Computed values

Q: What does r²SCAN+rVV10 shifted to the HSE06 gap give for tetragonal K2HgBr2F2 (I4/mmm, No. 139)?
A: The onset of direct absorption at 1 per μm is 3.97 eV, the computed onset above band gap is 0.68 eV, the onset of direct absorption at 10 per μm is 4.68 eV, the direct absorption at 589 nm is 0.00 per μm and the efficiency of an ideal solar cell 0.5 μm thick by direct absorption is 0.0 %.

Q: What does r²SCAN shifted to the HSE06 gap give for orthorhombic SrTi2O5 (Cmcm, No. 63)?
A: The onset of direct absorption at 1 per μm is 4.00 eV, the computed onset above band gap is 0.08 eV, the onset of direct absorption at 10 per μm is 4.55 eV, the direct absorption at 589 nm is 0.00 per μm and the efficiency of an ideal solar cell 0.5 μm thick by direct absorption is 0.0 %.

Task: estimate the r²SCAN+rVV10 shifted to the HSE06 gap result for triclinic C6H20BGaO (P-1, No. 2).
Answer: onset of direct absorption at 1 per μm 7.11 eV, computed onset above band gap 0.05 eV, onset of direct absorption at 10 per μm 7.45 eV, direct absorption at 589 nm 0.00 per μm and efficiency of an ideal solar cell 0.5 μm thick by direct absorption 0.0 %

Q: What does r²SCAN+U shifted to the HSE06 gap give for monoclinic Fe2(SeO3)3·H2O (P2_1/c, No. 14)?
A: The onset of direct absorption at 1 per μm is 3.64 eV, the computed onset above band gap is 0.04 eV, the onset of direct absorption at 10 per μm is 3.74 eV, the direct absorption at 589 nm is 0.00 per μm and the efficiency of an ideal solar cell 0.5 μm thick by direct absorption is 0.8 %.

Q: What does r²SCAN shifted to the HSE06 gap give for monoclinic Cs2Zn2Si8O19 (C2, No. 5)?
A: The onset of direct absorption at 1 per μm is 6.56 eV, the computed onset above band gap is 0.29 eV, the onset of direct absorption at 10 per μm is 8.29 eV, the direct absorption at 589 nm is 0.00 per μm and the efficiency of an ideal solar cell 0.5 μm thick by direct absorption is 0.0 %.

Task: estimate the r²SCAN+rVV10 shifted to the HSE06 gap result for C10H16N2O8 (P-1).
Answer: onset of direct absorption at 1 per μm 4.61 eV, computed onset above band gap 0.18 eV, onset of direct absorption at 10 per μm 5.01 eV, direct absorption at 589 nm 0.00 per μm and efficiency of an ideal solar cell 0.5 μm thick by direct absorption 0.0 %

Task: estimate the r²SCAN+rVV10 shifted to the HSE06 gap result for monoclinic Cs2SnS3 (C2/m, No. 12).
Answer: onset of direct absorption at 1 per μm 3.68 eV, computed onset above band gap 0.17 eV, onset of direct absorption at 10 per μm 4.03 eV, direct absorption at 589 nm 0.00 per μm and efficiency of an ideal solar cell 0.5 μm thick by direct absorption 0.6 %

Task: estimate the r²SCAN+rVV10 shifted to the HSE06 gap result for monoclinic Rb2InPuCl6 (P2_1/c, No. 14).
Answer: onset of direct absorption at 1 per μm 3.38 eV, computed onset above band gap 0.34 eV, onset of direct absorption at 10 per μm 4.42 eV, direct absorption at 589 nm 0.00 per μm and efficiency of an ideal solar cell 0.5 μm thick by direct absorption 1.0 %

Q: What does r²SCAN shifted to the HSE06 gap give for orthorhombic SrGe2B2O8 (Pnma, No. 62)?
A: The onset of direct absorption at 1 per μm is 6.56 eV, the computed onset above band gap is 0.63 eV, the onset of direct absorption at 10 per μm is 7.10 eV, the direct absorption at 589 nm is 0.00 per μm and the efficiency of an ideal solar cell 0.5 μm thick by direct absorption is 0.0 %.

Q: What does r²SCAN shifted to the HSE06 gap give for trigonal CoGaIO6 (P-31c, No. 163)?
A: The onset of direct absorption at 1 per μm is 3.75 eV, the computed onset above band gap is 0.69 eV, the onset of direct absorption at 10 per μm is 4.32 eV, the direct absorption at 589 nm is 0.00 per μm and the efficiency of an ideal solar cell 0.5 μm thick by direct absorption is 0.8 %.

Task: estimate the r²SCAN shifted to the HSE06 gap result for Li3Ga(BO3)2 (P-1).
Answer: onset of direct absorption at 1 per μm 6.63 eV, computed onset above band gap 0.44 eV, onset of direct absorption at 10 per μm 7.66 eV, direct absorption at 589 nm 0.00 per μm and efficiency of an ideal solar cell 0.5 μm thick by direct absorption 0.0 %

Q: What does r²SCAN+rVV10 shifted to the HSE06 gap give for CH6N2OS (P21/c)?
A: The onset of direct absorption at 1 per μm is 5.03 eV, the computed onset above band gap is 0.11 eV, the onset of direct absorption at 10 per μm is 5.26 eV, the direct absorption at 589 nm is 0.00 per μm and the efficiency of an ideal solar cell 0.5 μm thick by direct absorption is 0.0 %.

Task: estimate the r²SCAN+U shifted to the HSE06 gap result for orthorhombic BaHo2CoO5 (Pnma, No. 62) (remark: 4f levels left out).
Answer: onset of direct absorption at 1 per μm 4.00 eV, computed onset above band gap 0.13 eV, onset of direct absorption at 10 per μm 5.28 eV, direct absorption at 589 nm 0.00 per μm and efficiency of an ideal solar cell 0.5 μm thick by direct absorption 0.0 %

Task: estimate the r²SCAN+rVV10 shifted to the HSE06 gap result for monoclinic CsKSiSe2S (C2/m, No. 12).
Answer: onset of direct absorption at 1 per μm 3.82 eV, computed onset above band gap 0.39 eV, onset of direct absorption at 10 per μm 4.33 eV, direct absorption at 589 nm 0.00 per μm and efficiency of an ideal solar cell 0.5 μm thick by direct absorption 0.3 %

Task: estimate the r²SCAN shifted to the HSE06 gap result for triclinic BaAu(HF2)F4 (P-1, No. 2).
Answer: onset of direct absorption at 1 per μm 5.02 eV, computed onset above band gap 0.28 eV, onset of direct absorption at 10 per μm 6.68 eV, direct absorption at 589 nm 0.00 per μm and efficiency of an ideal solar cell 0.5 μm thick by direct absorption 0.0 %

Q: What does r²SCAN+U+rVV10 shifted to the HSE06 gap give for tetragonal Ag2FeBr4 (I-42m, No. 121)?
A: The onset of direct absorption at 1 per μm is 3.28 eV, the computed onset above band gap is 0.49 eV, the onset of direct absorption at 10 per μm is 3.86 eV, the direct absorption at 589 nm is 0.00 per μm and the efficiency of an ideal solar cell 0.5 μm thick by direct absorption is 2.0 %.

Task: estimate the r²SCAN shifted to the HSE06 gap result for rhombohedral Sr7Hf(BO3)6 (R-3, No. 148).
Answer: onset of direct absorption at 1 per μm 6.58 eV, computed onset above band gap 0.45 eV, onset of direct absorption at 10 per μm 6.76 eV, direct absorption at 589 nm 0.00 per μm and efficiency of an ideal solar cell 0.5 μm thick by direct absorption 0.0 %

Task: estimate the r²SCAN+rVV10 shifted to the HSE06 gap result for orthorhombic BeBrCl (Ima2, No. 46).
Answer: onset of direct absorption at 1 per μm 7.26 eV, computed onset above band gap 0.22 eV, onset of direct absorption at 10 per μm 7.72 eV, direct absorption at 589 nm 0.00 per μm and efficiency of an ideal solar cell 0.5 μm thick by direct absorption 0.0 %

Task: estimate the r²SCAN shifted to the HSE06 gap result for KH2PO3S (Cm).
Answer: onset of direct absorption at 1 per μm 6.12 eV, computed onset above band gap 0.12 eV, onset of direct absorption at 10 per μm 7.00 eV, direct absorption at 589 nm 0.00 per μm and efficiency of an ideal solar cell 0.5 μm thick by direct absorption 0.0 %

Task: estimate the r²SCAN shifted to the HSE06 gap result for monoclinic Zn2InAsO6 (C2/c, No. 15).
Answer: onset of direct absorption at 1 per μm 3.41 eV, computed onset above band gap 0.18 eV, onset of direct absorption at 10 per μm 4.35 eV, direct absorption at 589 nm 0.00 per μm and efficiency of an ideal solar cell 0.5 μm thick by direct absorption 1.6 %

Q: What does r²SCAN+rVV10 shifted to the HSE06 gap give for monoclinic LiTlPuCl5 (C2/c, No. 15)?
A: The onset of direct absorption at 1 per μm is 3.83 eV, the computed onset above band gap is 0.31 eV, the onset of direct absorption at 10 per μm is 6.20 eV, the direct absorption at 589 nm is 0.00 per μm and the efficiency of an ideal solar cell 0.5 μm thick by direct absorption is 0.5 %.

Q: What does r²SCAN shifted to the HSE06 gap give for orthorhombic YbCl2 (Pbca, No. 61)?
A: The onset of direct absorption at 1 per μm is 3.84 eV, the computed onset above band gap is 0.30 eV, the onset of direct absorption at 10 per μm is 3.93 eV, the direct absorption at 589 nm is 0.00 per μm and the efficiency of an ideal solar cell 0.5 μm thick by direct absorption is 0.3 %.

Q: What does r²SCAN+rVV10 shifted to the HSE06 gap give for trigonal Rb3SrCd2Br9 (P-3m1, No. 164)?
A: The onset of direct absorption at 1 per μm is 3.82 eV, the computed onset above band gap is 0.41 eV, the onset of direct absorption at 10 per μm is 4.82 eV, the direct absorption at 589 nm is 0.00 per μm and the efficiency of an ideal solar cell 0.5 μm thick by direct absorption is 0.3 %.

Task: estimate the r²SCAN+U shifted to the HSE06 gap result for MnPO4 (P-1).
Answer: onset of direct absorption at 1 per μm 3.30 eV, computed onset above band gap 0.23 eV, onset of direct absorption at 10 per μm 3.65 eV, direct absorption at 589 nm 0.00 per μm and efficiency of an ideal solar cell 0.5 μm thick by direct absorption 2.0 %